DFT results

Compound & System & Functional & Remark & Hf 4f7/2 chemical shift referenced to the hafnium atom bonded to 4 Cl in the free HfCl4 molecule [eV] \\
\hline
hydroxylated monoclinic HfO2(-111), with 2.3 terminal OH and 2.3 bridging OH per nm² & Hf atom (bonded to 4 Cl, and to 2 O of the surface) of intact adsorbed HfCl4, coverage 0.76 per nm² & PBEsol ΔSCF on r²SCAN+rVV10 geometries & not checked against measurements; partly dissociated, with a bond stretched by over 18%; at best metastable, as a reacted form is lower; a bond of the surface opens; less sure for a transition metal in a compound & -2.30 \\